AuBiS<sub>2</sub> (R-3m) | WC | formation energy -0.17 eV/atom
Ca<sub>5</sub>AsP<sub>7</sub> (Cm) | WC | calculated band gap 1.00 eV
SrMg2Sb2 (P-3m1) | B3LYP | calculated band gap 2.11 eV
InGa<sub>5</sub>Bi<sub>6</sub> (P3m1) | r²SCAN | volume 33.1 Å³/atom
Zr<sub>3</sub>IrNi<sub>2</sub>Zn<sub>3</sub> (P-62m) | HSE | volume 15.9 Å³/atom
Cs<sub>5</sub>AuO<sub>2</sub>Se (P4/mmm) | r²SCAN | mean electron effective mass 1.01 m_e
CaVPt<sub>2</sub>Sn (I-4m2) | PET-OMat-S (machine-learned potential) | formation energy -0.54 eV/atom
TaRhNiMn (I-4m2) | r²SCAN (remark: not the ground state) | lowest optical phonon at the zone centre (negative if imaginary) 140.3 cm⁻¹
CsClF6 (R-3m), +1% uniaxial strain along [11-20] | GGA-PBEsol (remark: without LO-TO splitting) | highest zone-center phonon frequency 604 cm-1
In<sub>3</sub>Ga<sub>3</sub>S<sub>3</sub>TeSe<sub>2</sub> (P31m) | r²SCAN+D3(BJ) | hole mass (harmonic mean over directions) 0.411 m_e | highest zone-centre vibration of the computed cell 296.1 cm⁻¹ | energy of mixing from InGaSSe and InGaSTe in the P3m1 structure -1.190 meV/atom
BaIn<sub>2</sub>TeSe<sub>3</sub> (C2), biaxially strained by -3% in the (100) plane | GGA-PBEsol | static dielectric constant 12.9
TiO<sub>2</sub> (Pna2<sub>1</sub>), uniaxial [010] strain of +2%, laterally clamped | r²SCAN | static dielectric constant 7.2; vs experimental value: unstrained TiO2 (phase not stated): static permittivity 96 (polycrystal, 298 K, at 1 MHz)
SnGe<sub>6</sub>C (P3m1) | HSE | calculated band gap 0.00 eV
Pb4Mg3Se2Te5 (R3m) | r²SCAN | formation energy -0.67 eV/atom
Rb<sub>2</sub>InLaS<sub>4</sub> (P2/m) | r²SCAN | mean electron effective mass 0.27 m_e
SnGe5N8 (F-43m), +0.8% biaxial strain in the (001) plane | DFT-LDA | volume 10.2 Å³/atom